three-coordinate Sb bonded to three C atoms in place of a dangling-bond Si near the boundary between SiO₂ and the ±(0001) faces of 4H-SiC, 0.8 Å into the 4H-SiC from interface 1, the Si face, (0001), of 4H-SiC against SiO2 | TASK (remark: one site in one model; the same calculation in HSE06 missed its lab check) | transition level above valence band of 4H-SiC (+1/0) 0.00 eV